Within rev-vdW-DF2, the transition state of N penetration into the stepped Rh(211) surface (between the most favorable on-surface site and the most favorable site in the first 2.15 Å below the surface, 1.4 N atoms/nm²) is found to have a vibrational frequency of N in the fixed host (lower of two modes across the path) of 473 cm⁻¹ and a vibrational frequency of N in the fixed host (higher of two modes across the path) of 776 cm⁻¹.

the transition state of N penetration into the stepped Ru(101̄5) surface (N coverage 1.0 atoms/nm², between the most stable subsurface sites at depths of up to 2.15 Å and 2.15–4.3 Å) was studied in rev-vdW-DF2, where its vibrational frequency of N in the fixed host (lower of two modes across the path) equals 707 cm⁻¹ and its vibrational frequency of N in the fixed host (higher of two modes across the path) equals 780 cm⁻¹.

Within rev-vdW-DF2, an adatom of nitrogen on the NiSi(010) surface terminated by a mixed nickel–silicon layer (axes b < a < c, the most weakly bound atom of an adsorbed layer of 10.4 N atoms/nm² (6 per cell), with the others left on the surface, most stable site) is found to have a vibrational frequency of N in the fixed host (lowest of three modes) of 407 cm⁻¹, a vibrational frequency of N in the fixed host (middle of three modes) of 626 cm⁻¹ and a vibrational frequency of N in the fixed host (highest of three modes) of 765 cm⁻¹.

the transition state for diffusion of N into the Si-terminated ZrSi2(021) surface (axes c < a < b, the most weakly bound atom of an adsorbed layer of 4.9 N atoms/nm² (3 per cell), with the others left on the surface, between its most stable site up to 2.58 Å deep and that 2.58 to 5.16 Å deep) was studied in rev-vdW-DF2, where its vibrational frequency of N in the fixed host (lower of two modes across the path) equals 270 cm⁻¹ and its vibrational frequency of N in the fixed host (higher of two modes across the path) equals 855 cm⁻¹.

Within rev-vdW-DF2, surface-bound atomic nitrogen on titanium (0001) (1.9 N/nm², most stable site) (remark: magnetic, but relaxed without spin) is found to have a vibrational frequency of N in the fixed host (lowest of three modes) of 325 cm⁻¹, a vibrational frequency of N in the fixed host (middle of three modes) of 440 cm⁻¹ and a vibrational frequency of N in the fixed host (highest of three modes) of 586 cm⁻¹.

Within rev-vdW-DF2, atomic N on the Si-terminated TaSi2(10-12) surface (the most weakly bound atom of an adsorbed layer of 9.8 N atoms/nm² (10 per cell), with the others left on the surface, most stable site) (remark: the layer reconstructs the surface, and other reconstructions may be lower) is found to have a vibrational frequency of N in the fixed host (lowest of three modes) of 338 cm⁻¹, a vibrational frequency of N in the fixed host (middle of three modes) of 449 cm⁻¹ and a vibrational frequency of N in the fixed host (highest of three modes) of 889 cm⁻¹.